Simulation summary

cubic copper thiophosphate (P-43m, no. 215), neutral sulfur-on-phosphorus antisite, 32-atom cell, from the pure elements by LDA (remark: doubtful: it includes the strain energy of another functional's geometry) → E_form 1.62 eV